Simulation summary

Formula  Space group  Case  Theory  Remark  Result
amorphous oxide of In and Ga in the atomic ratio 1:5  -  O atom (bonded to 2 In and 2 Ga at 1.87 to 2.25 Å), defect-free, quenched sample 2  HSE06 on r²SCAN geometries  such values missed their lab check; a learned potential made the glass  ¹⁷O NMR quadrupolar coupling parameter C_Q -3.47 MHz
HfCo3B2  P6/mmm  r2SCAN structure  LAK  the lattice has imaginary phonons at 295 K in one or more functionals  specific Sharvin conductance, (0001) plane 0.942 ×10¹⁵ S/m²; specific Sharvin conductance, (10-10) plane 0.367 ×10¹⁵ S/m²; specific Sharvin conductance, (11-20) plane 0.367 ×10¹⁵ S/m²; specific Sharvin conductance, (10-11) plane 0.827 ×10¹⁵ S/m²
pristine surface of amorphous InGaZnO4  -  surface Ga atom (bonded to 4 O, and to N of the adsorbate; 1.8 Å below the adsorbate-free surface's top heavy atom) beside intact adsorbed Ti(NMe2)4, coverage 0.86 per nm²  HSE06 ΔSCF on r²SCAN+rVV10 geometries  its lab check passed, but had no case like this; one small patch, and a learned potential made the glass; its calibration, in a metal, may not carry over; at best metastable, as a reacted form is lower  Ga 2p3/2 core ionization energy (relative to the vacuum level of the surface with no adsorbate, calibrated using one experimental peak) 1122.90 eV
180° DW on (10-10) in wurtzite-type Al0.870Sc0.130N  -  the zigzag inversion boundary IDB*, one random arrangement of 216 sites  PBEsol on r²SCAN+rVV10 geometries  not checked against measurements  domain-wall energy 200 mJ/m²; average barrier to domain-wall displacement by one step with the wall constrained to stay planar 456 mJ/m²
Al  Fm-3m  beryllium replacing aluminum at the intrinsic stacking fault on the (111) plane, relative to its site in the bulk  RPBE on rescaled r²SCAN geometries (VASP)  not checked against measurements  E_seg (hexagonal stacking, 1.2 Å from the fault midplane) 0.054 eV; segregation energy in a cubic-stacked layer 3.5 Å from the fault centre 0.022 eV; segregation energy in a cubic-stacked layer 5.8 Å from the fault centre -0.013 eV
SnO2 (P42/mnm) with Mo on 6.25% of the Sn sites (1.7×10²¹ cm⁻³)  -  periodic array of neutral dopants, at the undoped r2SCAN lattice, no spin-orbit coupling  TASK on r²SCAN geometries  not checked against measurements  calculated mean energy of the lowest majority-spin impurity band in the gap (above the valence band edge) 1.57 eV; calculated bottom of the lowest majority-spin impurity band in the gap (above the valence band edge) 1.50 eV; calculated top of the lowest majority-spin impurity band in the gap (above the valence band edge) 1.63 eV; filling fraction of the lowest in-gap impurity band in the majority spin channel 100 %; share on Mo of the lowest majority-spin impurity band in the gap 77 %; share on Mo's neighbors of the lowest majority-spin impurity band in the gap 8 %
one H2 molecule on free-standing pristine monolayer 1T-PtSe2  -  in its physisorption well  HSE06-D3(BJ) on r²SCAN+rVV10 geometries  -  calculated Eg at Γ (48-atom periodic sheet) 1.93 eV
an isolated pair of neutral H and Fe atoms  -  lowest electronic state found, relative to the separate atoms  scalar-relativistic r²SCAN  not checked against measurements  interaction potential at an internuclear distance of 1.2 Å -1.096 eV; interaction potential at an internuclear distance of 1.3 Å -1.834 eV